Formula & System & Method & Remark & Si 2p3/2 BE (vs. E$_{vac}$ of the adsorbate-free surface, one-point calibration to experiment) [eV] \\
\hline
bare AlN(10-10) & Si atom (in C4H13N2Si; bonded to H and 2 N, and to N of the surface) of reacted SiH(NMe2)3 (split into C4H13N2Si (on Al and N) and C2H6N (on Al)), coverage 1.08 per nm² & PBEsol ΔSCF on r2SCAN+rVV10 geometries & its lab check passed, but had no case like this; other products may be lower & 106.26 \\